Computed values

Within DFT-PBEsol, Al1 Co2 Ni1 Pt2 (space group C2/m) is found to have a unit-cell edge length a of 8.240 angstrom, a cell length b of 3.690 angstrom, a c lattice constant of 5.216 angstrom, a crystal density of 13.17 g/cc, an average nearest-neighbor distance of 2.550 angstrom and an interaxial angle β in the conventional cell of 109.2 degrees. Within DFT-PBEsol, La2 N2 Ni2 Si1 Sn1 (space group P4mm) is found to have a V/N of 16.3 Å³/atom. Within hybrid DFT (HSE06), In3 Ru1 (space group P4$_2$/mnm) (+1.5% biaxial strain in the (110) plane, other dimensions held) is found to have a theoretical lowest direct band-gap energy E$_{dir}$ of 1.038 eV, a strain energy per atom of 5.783 meV per atom and a mean in-plane stress (negative in compression) of 3.192 GPa. Within hybrid DFT (HSE06), Cu2 Hf1 Mn1 S4 (space group I-42m) (+2% biaxial strain in the (010) plane) is found to have a theoretical bandgap energy of 2.62 eV. Mg2 S1 Te6 Zn5 (space group Cm) (on the lattice of Mg2Cd5STe6) was studied in DFT-PBEsol, where its theoretical lowest direct band-gap energy E$_{dir}$ equals 0.774 eV. Within DFT-PBEsol, Ru7Rh (space group P-6m2) is found to have a V/N of 13.3 Å³/atom. hcp Ti was studied in SG4 (remark: doubtful: the average over energy may be far from the value at the Fermi level itself, and can even change the other way), where its average DOS within approximately ±0.2 eV of the Fermi level equals 1.120 states/eV per atom. Within PET-MAD-S 1.6 (machine-learned potential), zircon-type LuVO$_4$ (+1.5% biaxial strain in the (001) plane) is found to have a strain energy per atom of 4.501 meV per atom and a mean in-plane stress (negative in compression) of 3.641 GPa. Ag1 Mg5 (space group I4/mcm) was studied in PET-MAD-S 1.6 (machine-learned potential), where its bulk modulus K equals 40 GPa. Within hybrid DFT (HSE06), NaBaHgBi (space group F-43m) (+1.5% biaxial strain in the (111) plane) is found to have a V/N of 34.5 Å³/atom. H7 Sr1 Ta1 (space group P2$_1$/m) (at 3 GPa) was studied in DFT-PBEsol, where its V/N equals 8.9 Å³/atom. Within r²SCAN+D3(BJ), As3 Sb1 Se6 (space group P2$_1$/m) is found to have an orientationally averaged effective hole mass (harmonic average) of 0.503 mₑ. As1 S3 Sb3 (space group R-3m) was studied in rev-vdW-DF2 (remark: doubtful: the reference from which the result counts may be unsound), where its formation energy from the elements equals -0.25 eV/atom. Within DFT (LDA), Cd3 Mg3 Se4 Te2 (space group P3m1) is found to have a formation energy from the elements of -0.77 eV/atom. CoNi3Sn2 (space group P-3m1) (-2.4% biaxial strain in the (0001) plane) was studied in DFT (r2SCAN), where its average DOS within approximately ±0.2 eV of the Fermi level equals 0.628 states/eV per atom, its strain energy per atom equals 20.79 meV per atom and its mean in-plane stress (negative in compression) equals -10.60 GPa. C$_{14}$H$_{18}$Br$_2$At$_2$N$_2$ (space group P-1) (at 3 GPa) was studied in PET-MAD-S 1.6 (machine-learned potential), where its V/N equals 10.5 Å³/atom. O1 Sc2 (space group P-3m1) was studied in hybrid DFT (HSE06), where its average DOS within approximately ±0.2 eV of the Fermi level equals 0.621 states/eV per atom and its average v$_F$ equals 3.962 10⁵ m/s. Within MACE-MPA-0 (machine-learned potential), C15 ZrCo2 (space group Fd-3m) (+1.5% biaxial strain in the (001) plane) (remark: without LO-TO splitting) is found to have a top zone-centre optical mode of 272 cm^-1. Within rigid-ion Morse (force field), Ca1 O5 Ti2 (space group P-1) is found to have a V/N of 12.5 Å³/atom. Cd2 Te5 Zn3 (space group I-4m2) was studied in DFT (r2SCAN), where its m$_e$* equals 0.10 mₑ. Cr1 V15 (space group Cmmm) was studied in DFT-PBEsol, where its theoretical bandgap energy equals 0.00 eV. Mg1 Nb2 Pt4 Zn1 (space group R-3m) was studied in PET-OMat-S (machine-learned potential), where its lowest q = 0 optical phonon frequency ν$_{opt}$ (minus sign if imaginary) equals -31.12 cm^-1. Within EAM (force field), Pd4AgCuAl2 (space group R-3m) is found to have a V/N of 15.4 Å³/atom. Within EAM (force field), Fe5 Ni1 Pt4 (space group P4/mmm) (-1.5% uniaxial strain along [001]) is found to have a strain energy per atom of 0.307 meV per atom and a uniaxial stress (tension positive) of -0.447 GPa. Within DFT-PBEsol, Al5 As1 In2 Sb6 (space group R3m) (-3% biaxial strain in the (0001) plane) is found to have a strain energy per atom of 19.09 meV per atom and a mean in-plane stress (negative in compression) of -3.540 GPa. Within PET-MAD-S 1.6 (machine-learned potential), TaTiNb4Ge4 (space group P4/m) (+0.75% biaxial strain in the (110) plane) is found to have a strain energy per atom of 1.688 meV per atom and a mean in-plane stress (negative in compression) of 2.156 GPa. B1 Mn1 (space group I4$_1$/amd) was studied in PET-OMat-S (machine-learned potential), where its elastic tensor component C$_{44}$ equals 183.2 GPa, its isotropic Poisson ratio (VRH) equals 0.229, its longitudinal sound speed in the polycrystalline material equals 8.342 km s⁻¹, its transverse elastic wave velocity in the polycrystal equals 4.946 km s⁻¹ and its Θ$_D$ (elastic) equals 804.9 K. In the lab, B1 Mn1 (Pnma) shows a Debye temperature of 356 K (calorimetric, low-temperature specific heat). Ag5 Zn3 (space group P4/mmm) was studied in PET-MAD-S 1.6 (machine-learned potential), where its formation energy from the elements equals 0.00 eV/atom. Within PET-OMat-S (machine-learned potential), Ru5 Si1 Sn2 (space group I4/mmm) (remark: doubtful: it relaxed to a cell whose proportions differ from the given one's by over 8%) is found to have a formation energy from the elements of 0.03 eV/atom. Cu1 Ga2 Mn1 Pt2 Ti2 (space group P-4m2) was studied in DFT-PBEsol, where its V/N equals 13.8 Å³/atom. Within GLLB-SC, N (space group C2/c) (at 6 GPa) is found to have an orientationally averaged effective hole mass (harmonic average) of 4.066 mₑ. NaNbS2 (space group P-6m2) was studied in DFT-PBEsol, where its theoretical bandgap energy equals 0.47 eV.